Simulation summary

Task: estimate the RPBE ΔSCF on r2SCAN+rVV10 geometries result for a C atom (bonded to 3 H and Ga, and to Ru of the surface; one of 2 alike) of intact adsorbed GaMe3 on clean (110)-oriented RuAl surface (adsorbate coverage of 1.00 per nm²) (remark: not checked against measurements; at best metastable, as a reacted form is lower).
Answer: ΔBE(C 1s) vs. C bonded to 3 H and Ga in GaMe3(g) (adsorbate-free surface work function added) -1.59 eV

Q: What does HSE06 on r2SCAN geometries give for an O atom (bonded to 2 Ga and 2 Zn; 3.23 Å from the defect) at interstitial H (charge -1; as a hydroxyl; nearest metals Zn at 2.4 Å, In at 2.6 Å, In at 2.6 Å, Zn at 2.8 Å and In at 3.2 Å) in amorphous InGaZnO4 (remark: such values missed their lab check; a learned potential made the glass; it may ionize in a larger cell; metals trap two of the electrons, and in HSE06 such forms are almost never as stable as charge +1; includes a lasting rearrangement of the glass)?
A: The ¹⁷O QCC (C_Q) is -3.18 MHz.

Q: What does DD-r2SCAN give for S on Ge's site in diamond-cubic Ge (Fd-3m) (net spin 1 μB at charge +1 and 0 μB at charge 0) (remark: it has rearranged away from the named sites; the carrier changes its orbital on the way; one vibration describes it poorly; such barriers missed their lab check, and real ones can be far lower)?
A: The Eb,p (classical, CC diagram, q = 0 before capture) is 0.02 eV.

Q: What does transition-state theory on rev-vdW-DF2//r2SCAN+rVV10 give for the reaction Mo(NMe2)4 → Mo(NMe2)3* + NMe2* (Mo(NMe2)4 = tetrakis(dimethylamido)molybdenum) on Ru (0001), bare (1.01 nm² supercell, gas pressure 10 Pa) (remark: this method missed its lab check on sticking probabilities; a structure isn't fully relaxed; crowded by its periodic images; the path was followed in a higher electronic state; with estimated vibrations)?
A: The log10 of the net turnover frequency in s⁻¹ at 150 °C, neglecting competing reactions is 4.2, the log10 of the net turnover frequency in s⁻¹ at 250 °C, neglecting competing reactions is 4.1, the log10 of the net turnover frequency in s⁻¹ at 350 °C, neglecting competing reactions is 4.1 and the log10 of the net turnover frequency in s⁻¹ at 450 °C, neglecting competing reactions is 4.1.

Q: What does transition-state theory on optB88-vdW//r2SCAN+rVV10 give for the reaction O-H* + HfI4 → O-HfI3* + HI on amorphous SiO2 surface bearing 4.1 OH groups per nm² (1.45 nm² supercell, gas pressure 10 Pa) (remark: r2SCAN+rVV10 missed its lab check on sticking probabilities; one patch of a glass that a learned potential made; the adsorbed and transition states count from slightly different forms of the surface; the slab has a lower form)?
A: The Arrhenius activation energy of the reaction from the adsorbed state at 250 °C is 0.36 eV and the decadic logarithm of the rate coefficient in s⁻¹ for reaction out of the adsorbed state at 250 °C is 10.3.

Q: What does r2SCAN give for a regular As-As bond with added 2 H near the interface of Al2O3 on As-terminated In0.5Ga0.5As(001) (distance from interface 1 1.2 Å, within In0.5Ga0.5As, upper (001) face ending in As and adjoining Al2O3) (remark: one site in one model; not checked against measurements)?
A: The binding energy (positive if bound) relative to 2 separate atoms of interstitial H 9.1 Å into the In0.5Ga0.5As (Fermi level at the CBM of In0.5Ga0.5As) is 1.73 eV.

Task: estimate the scalar-relativistic r2SCAN result for an isolated pair of neutral F and Cl atoms (lowest electronic state found, the interaction energy over the bare nuclei's repulsion) (remark: not checked against measurements).
Answer: screening function of the repulsive pair potential at 0.8 Å 0.0267, screening function of the repulsive pair potential at 0.9 Å 0.0162, screening function of the repulsive pair potential at 1 Å 0.00940, screening function of the repulsive pair potential at 1.1 Å 0.00496, screening function of the repulsive pair potential at 1.2 Å 0.00207 and screening function of the repulsive pair potential at 1.3 Å 0.000208

Q: What does r2SCAN+rVV10 give for BI3 adsorbed on bare Cu(111) (coverage 1.14 per nm², reacted: split into BI (on Cu) and 2 × I (on Cu), 2 B-I bonds opened) (remark: this method missed its lab check; other products may be lower)?
A: The reactive adsorption energy from the gas (negative if exothermic) is -3.65 eV.

Q: What does rev-vdW-DF2 give for MoOCl4 on Si-terminated Mo3Si(110)?
A: The d_min(Mo–Si), adsorbate Mo to surface Si is 2.53 Å, the nearest-neighbour distance from adsorbate Mo to surface Mo is 2.53 Å, the d_min(Cl–Mo), adsorbate Cl to surface Mo is 2.49 Å, the d_min(Cl–Si), adsorbate Cl to surface Si is 2.20 Å, the d_min(O–Si), adsorbate O to surface Si is 1.70 Å and the d_min(O–Mo), adsorbate O to surface Mo is 2.15 Å.

Q: What does PBE0-D3(BJ)/SMD//B3LYP-D4 give for oxidation by aqueous ClO⁻ of the Ge–Ge bond in germanium modeled as a GeH2(GeH3)–GeH3 cluster (single-step oxidation in 1 M etchant, 3 extra water molecules treated explicitly) (remark: this method missed its lab check)?
A: The ΔGRC relative to isolated reactants (T = 25 °C) is 29.1 kJ/mol, the Gibbs energy of the transition state relative to the separated reactants (2 Ge-O bonds form, Ge-Ge breaks and O-Cl breaks, 25 °C) is 113.7 kJ/mol and the product-complex free energy at 25 °C, referenced to the free reactants is -289.0 kJ/mol.

Q: What does HISS give for a vacancy of O next to a vacancy of O in beta-Ga2O3 (C2/m) (on the O site with 3 Ga neighbours at a mean 1.91 Å and the O site with 4 Ga neighbours at a mean 2.01 Å, net spin 1 μB at charge +3 and 0 μB at charge +2, in a metastable form at charge +2) (remark: one charge is never the lowest (negative U); the pair isn't bound at some charges; such values missed their lab check)?
A: The photoluminescence linewidth at 0 K for recombination of a conduction-band electron with the defect in charge state +3 is 0.47 eV.

Task: estimate the B2GP-PLYP-D3(BJ)//ωB97X-D3(BJ) result for the gas-phase dissociative ionization e⁻ + ZnCl(hmds) → Zn(hmds) + Cl⁺ + 2 e⁻ (hmds: bis(trimethylsilyl)amido) (remark: not checked against measurements).
Answer: thermodynamic threshold energy at 0 K 17.45 eV

Q: What does transition-state theory on r2SCAN+rVV10 give for the reaction Mo(cht)(CO)3 → Mo(cht)(CO)2* + CO* (Mo(cht)(CO)3 = tricarbonyl(cycloheptatriene)molybdenum) on bare (001) face of TiSi2 in the C54 structure (Strukturbericht notation) (1.57 nm² supercell, gas pressure 10 Pa) (remark: this method missed its lab check on sticking probabilities; a lower, reacted state exists; a structure isn't fully relaxed; includes a rearrangement of the surface; other bonds change too; the adsorbed molecule has a nearly broken bond; the product can fall back, so it assumes a further step that takes 1 s; the slab has a lower form)?
A: The log10 of the net turnover frequency in s⁻¹ at 150 °C, neglecting competing reactions is 1.1, the log10 of the net turnover frequency in s⁻¹ at 250 °C, neglecting competing reactions is 0.9, the log10 of the net turnover frequency in s⁻¹ at 350 °C, neglecting competing reactions is 0.9 and the log10 of the net turnover frequency in s⁻¹ at 450 °C, neglecting competing reactions is 0.8.

Q: What does CCSD(T)//ωB97X-D3(BJ) give for the gas-phase dissociative electron attachment e⁻ + Rh(OMe)3 → Rh(OMe)2 + OCH3⁻ (remark: not checked against measurements)?
A: The thermodynamic threshold energy at 0 K is 0.84 eV.

Task: estimate the ωB97X-D3(BJ) result for gaseous Cu(OAc) (name: (acetato)copper).
Answer: r(Cu-O) (center to ligand) 2.071 Å and ∠O–Cu–O 64 deg

Q: What does B2GP-PLYP-D3(BJ)//ωB97X-D3(BJ) give for the gas-phase dissociative ionization e⁻ + AlH2(OMe) → AlH(OMe)⁺ + H + 2 e⁻ (remark: not checked against measurements)?
A: The thermodynamic threshold energy at 0 K is 10.28 eV.

Q: What does r2SCAN molecular dynamics give for one impact of a neutral 15 eV He atom on clean (100)-oriented tungsten surface (projectile launched perpendicular to the surface, aimed to miss top-layer tungsten by 0.93 Å and tungsten 1.5 Å deep by 1.44 Å, 0 K substrate, depths taken from the highest host atom, negative above it) (remark: one trajectory, not a mean)?
A: The instantaneous depth of the bombarding particle 0.5 fs into the trajectory is -3.37 Å, the instantaneous depth of the bombarding particle 2.9 fs into the trajectory is -2.72 Å, the instantaneous depth of the bombarding particle 5.3 fs into the trajectory is -2.07 Å, the instantaneous depth of the bombarding particle 7.8 fs into the trajectory is -1.42 Å, the instantaneous depth of the bombarding particle 10.5 fs into the trajectory is -0.79 Å and the instantaneous depth of the bombarding particle 13.6 fs into the trajectory is -0.38 Å.

Q: What does r2SCAN+rVV10 give for one Ti adatom on freestanding monolayer h-BN with a single V_B, in-plane lattice expanded by 2% biaxially (remark: not checked against measurements; leaving the opening costs more)?
A: The through-sheet diffusion barrier from where the atom lands is 1.04 eV.

Task: estimate the B2GP-PLYP-D3(BJ)//ωB97X-D3(BJ) result for gaseous TaMe3 (name: trimethyltantalum) (remark: not checked against measurements; a ground state's spin is unsure).
Answer: first vertical ionization energy 6.35 eV and adiabatic ionization energy 6.12 eV

Task: estimate the harmonic transition-state theory on RPBE//rev-vdW-DF2 result for the splitting of adsorbed O2 into 2 adsorbed oxygen atoms on the silicon-terminated (112) face of tetragonal MoSi2 already carrying 7.3 oxygen atoms per square nanometer (in-plane cell area 1.24 nm²) (remark: the surface itself rearranges; the layer rearranges into a lower form than its reference; an adsorbed state may be short-lived; it may split as it lands; the layer has a lower arrangement that the search missed; counts from the reactant's rearranged layer; the top may be too high, as its layer is in a higher form than the reactant's; may include a further rebuilding of the surface).
Answer: log10(kf/s⁻¹) at 200 °C 6.2, log10(kf/s⁻¹) at 300 °C 7.4 and log10(kf/s⁻¹) at 400 °C 8.3

Q: What does transition-state theory on optB88-vdW//r2SCAN+rVV10 give for the reaction [C2F3O2]* + MoO2Cl2 → Cl* + [C2F3O2]MoO2Cl* at a full inhibitor layer of CF3COOH (bound by CF3COOH → C2O2F3* + ½ H2; 5.6 per nm²) on clean TiN (100) facet (1.78 nm² supercell, gas pressure 10 Pa) (remark: not checked against measurements; from a constrained structure, not a true saddle; the final products' energy is unknown; with estimated vibrations)?
A: The log10 of the net turnover frequency in s⁻¹ at 250 °C, neglecting competing reactions is -33.7, the log10 of the net turnover frequency in s⁻¹ at 400 °C, neglecting competing reactions is -26.7 and the log10 of the net turnover frequency in s⁻¹ at 550 °C, neglecting competing reactions is -22.1.

Q: What does ωB97M-V//PBE0-D3(BJ) give for the gas-phase reaction CH3NHCCH → CHCNH + CH3?
A: The ΔrH(298 K) is 281.0 kJ/mol.

Q: What does r2SCAN give for an added oxygen atom in amorphous W2C (ensemble average over cells) (remark: not checked against measurements; an unconverged hop may be higher; a learned potential made the glass)?
A: The zero-point correction to the activation energy of permeation (from triplet O2 gas) is 0.03 eV and the zero-point correction to the activation energy of diffusion is -0.02 eV.

Task: estimate the r2SCAN+rVV10 result for the etch step *Al + *OH + HF(g) + NH3(g) → *Al-F + H2O(g) + NH3(g) (HF turning OH into H2O, with NH3 as the proton's relay) on a-Al2O3 surface, OH coverage 7.2 nm⁻² (surface area of 1.11 nm² per cell) (remark: not checked against measurements; one patch of a glass that a learned potential made; the surface is metastable, as it has a lower form).
Answer: total co-adsorption energy of the two molecules in the initial state, negative for binding -1.72 eV, net reaction energy including product desorption, relative to the separated reactants -0.66 eV, energy of the adsorbed product state with respect to the separated reactants -1.86 eV and energy required to desorb both product molecules into the gas phase 1.20 eV